V4WMo4 (I4/mmm) by r²SCAN -> Drude plasma frequency 6.67 eV, √⟨v_F²⟩ 6.18 ×10⁵ m/s, ρλ 7.29 ×10⁻¹⁶ Ω m², ω_p,min 6.30 eV, highest plasma frequency ω_p in any direction 7.36 eV, resistivity scaling figure of merit ρλ for the best axis 6.19 ×10⁻¹⁶ Ω m²
Pd₅PbP (P4/mmm) by r²SCAN -> mean Bader atomic volume of palladium 16.4 Å3, mean Bader atomic volume of lead 18.2 Å3, mean Bader atomic volume of phosphorus 12.6 Å3